trigonal Hf2Se3Te (P3m1, No. 156) by HSE06+D3(BJ) -> density of electronic states g(E) within roughly 0.4 eV on either side of the Fermi level 0.122 states/eV per atom
LaNi4Zn8 (C2/m) by vdW-DF2 -> density of electronic states g(E) within roughly 0.4 eV on either side of the Fermi level 0.557 states/eV per atom
cubic MgPtCuIn (F-43m, No. 216), nickel substitutional on copper, 1 in 8 by PBEsol -> density of electronic states g(E) within roughly 0.4 eV on either side of the Fermi level 0.325 states/eV per atom
In5Ga2As2Sb5 (R3m) by r2SCAN -> density of electronic states g(E) within roughly 0.4 eV on either side of the Fermi level 0.052 states/eV per atom
orthorhombic FeCo5Ni12 (Cmmm, No. 65), neutral missing cobalt atom (site 3 of 3), 36-atom cell by BEEF-vdW -> density of electronic states g(E) within roughly 0.4 eV on either side of the Fermi level 1.117 states/eV per atom, spin polarisation near the Fermi level -66.20 %, total magnetization of the cell 35.61 Bohr magnetons, highest spin moment of any atom 2.771 Bohr magnetons
monoclinic Ca3Hf2ZrAs6 (C2/m, No. 12), neutral missing hafnium atom, 36-atom cell by LAK -> density of electronic states g(E) within roughly 0.4 eV on either side of the Fermi level 0.287 states/eV per atom
Sc4IrNi2Cu (R-3m) by HSE06 -> density of electronic states g(E) within roughly 0.4 eV on either side of the Fermi level 0.436 states/eV per atom
trigonal Mg3Cu8In (P3m1, No. 156), calcium substitutional on magnesium (next to 12 Cu, 1 In and 3 Mg), 1 in 9 by optB88-vdW -> density of electronic states g(E) within roughly 0.4 eV on either side of the Fermi level 0.363 states/eV per atom